Simulation summary

orthorhombic Cd3Zn2S3Se2(1 0 0) surface [Imm2, No. 44], 4.0 Å slab | r²SCAN | surface energy: 0.35 J/m²
tetragonal BZO [I4/mcm, No. 140] | CAM-B3LYP (remark: doubtful) | computed widest gap in the density of states around E_F: 7.905 eV | computed gap between the highest occupied and lowest unoccupied levels: 7.905 eV; vs experimental value: BaZrO3 (cubic perovskite, Pm-3m): band gap 5.3 eV
cubic TiNb3 [Fm-3m, No. 225], neutral Nb vacancy (next to 8 Nb), in the titanium-rich limit, using a cell of 32 atoms | HSE (remark: doubtful: it includes the strain energy of another functional's geometry) | formation energy E_f: 1.21 eV
hexagonal Zr6GaBi2(10-10) surface [P-62m, No. 189], 13.3 Å slab | GGA-PBEsol | surface energy: 1.51 J/m²